DFT results

## Zn4HgSTe4 in R3m
r2SCAN+D4 results
remark: doubtful: the gap is so narrow that the bands may be inverted
mean electron mass: 0.09 electron masses

## Lu2Sc2S4Br3Cl in Fmm2
SCAN+rVV10 results
remark: doubtful: the cell isn't fully relaxed
mean electron mass: 1.64 electron masses

## LiKO in R3m
DFT (PBEsol) results
mean electron mass: 0.43 electron masses

## Zr2SnS6 in C2/m
HSE06+D3(BJ) results
mean electron mass: 0.53 electron masses